Computed values

protolytic elimination of C2H6 from Al(C2H5)I2 + HI to form AlI3 in the gas phase by ωB97X-D3(BJ) => new Al–I bond length in the first product 2.43 Å, first-product Mayer bond order for the newly created Al–I bond 1.29, q_Hirshfeld(Al) in product 1 0.35 e, distance between the newly bonded H and C atoms in the second product 1.10 Å, H–C Mayer bond order in the second product (new bond) 0.98
TaH2I3 + AlH3 → TaH3I2 + AlH2I ligand-exchange transition state in the gas phase, singlet path by ωB97X-D3(BJ) => forming Al–I bond length 3.02 Å, BO_Mayer(Al–I) of the forming bond 0.26